DFT results

compound & system & method & remark & q$_{Bader}$(ads) [e] & ΔWF on adsorption [eV] & highest unscaled harmonic adsorbate frequency ω$_{max}$ [cm^-1] \\
\hline
O-covered (13.0 atoms/nm²), Ni/Si-terminated NiSi(111) surface with one H adatom added & in-plane cell area 1.16 nm² & rev-vdW-DF2 & the surface itself rearranges; the layer rearranges into a lower form than its reference; an adsorbed state may be short-lived; the layer has a lower arrangement that the search missed; may include a further rebuilding of the surface & -0.36 & -0.08 & 1630 \\
atomic H coadsorbed with a pre-existing CH$_{3}$ adlayer (7.9 nm⁻²) on Si-terminated TaSi$_{2}$(10$\bar{1}$2) & in-plane cell area 1.53 nm² & rev-vdW-DF2 & the surface itself rearranges; the layer has a lower arrangement that the search missed & -0.59 & -0.15 & 1459 \\